{"compound": "LuTa₂B₆ (lutetium tantalum boride)", "space_group": "R3̄m", "method": "r2SCAN", "bulk modulus K [GPa]": 271}
{"compound": "ZnSiN2", "space_group": "P-4m2", "method": "r2SCAN", "bulk modulus K [GPa]": 223}
{"compound": "Co₃Ni₂AuTe₂ (cobalt nickel gold telluride)", "space_group": "P3m1", "method": "r2SCAN", "bulk modulus K [GPa]": 40}
{"compound": "chalcopyrite BeCN2", "space_group": "I-42d", "method": "r2SCAN", "bulk modulus K [GPa]": 331}
{"compound": "TmTaO4", "space_group": "P2/c", "method": "r2SCAN", "bulk modulus K [GPa]": 158}
{"compound": "(COS)(CO₂)₇", "space_group": "P2₁", "method": "r2SCAN+rVV10", "bulk modulus K [GPa]": 11}
{"compound": "La₄Rh₃ intermetallic", "space_group": "I4̄3d", "method": "r2SCAN+rVV10", "bulk modulus K [GPa]": 65}
{"compound": "La₆Rh₅ intermetallic", "space_group": "P3̄1c", "method": "r2SCAN", "bulk modulus K [GPa]": 64}